| compound | space group | system | theory | result |
|---|---|---|---|---|
| hexagonal Nb3Ni2 | P63/mmc | +3.38% shear strain between [11-20] and [0001] | DFT-HSE06 | near-Fermi-level density of states (DOS, window half-width ≈ 0.2 eV) 0.738 states/eV per atom; strain energy 4.411 meV per atom; shearing stress 2.592 GPa |
| tetragonal Ti2ZnGa | P4/mmm | +3.6% biaxial strain in the (001) plane | DFT-PBEsol | near-Fermi-level density of states (DOS, window half-width ≈ 0.2 eV) 0.863 states/eV per atom; average band velocity magnitude at E_F 2.451 10⁵ m/s; strain energy 11.46 meV per atom; ⟨σ_∥⟩ (tension positive) 3.579 GPa |
| tetragonal HfPt2NiGe2 | P-4m2 | - | DFT (LDA) | near-Fermi-level density of states (DOS, window half-width ≈ 0.2 eV) 0.564 states/eV per atom |
| rutile NbO2 | P42/mnm | - | DFT-r2SCAN | near-Fermi-level density of states (DOS, window half-width ≈ 0.2 eV) 0.476 states/eV per atom |